Task: estimate the RPBE result for B diffusion along the Σ13 (31-40)[0001] symmetric tilt grain boundary in hcp Ru (remark: the same calculation in r2SCAN missed its lab check).
Answer: segregation energy from its most stable site in bulk Ru (negative if bound) -1.64 eV